Calculated properties

A V(Hf)^{0} center in ordered Hf0.5Zr0.5O2 in Pc (24-atom supercell, elemental reference states) was studied in MACE-MPA-0+D3(BJ) (machine-learned potential), where its E_f equals 16.32 eV.
Within r²SCAN, a V(O)^{0} center (next to 1 Mg and 3 Zn) in MgCdZn4O6 in Pmm2 (24-atom supercell, elemental reference states) (remark: doubtful: it includes the strain energy of another functional's geometry) is found to have an E_f of 4.71 eV.
Within optB88-vdW, a Mo(Te)^{0} center (next to 3 W) in ordered W0.5Mo0.5Te2 in P-6m2 (24-atom supercell, elemental reference states) (remark: doubtful: it includes the strain energy of another functional's geometry) is found to have an E_f of 3.36 eV.
A V(Hf)^{0} center in Hf3GeO8 in P-43m (24-atom supercell, elemental reference states) was studied in r2SCAN+rVV10 (remark: doubtful: it includes the strain energy of another functional's geometry), where its E_f equals 18.01 eV.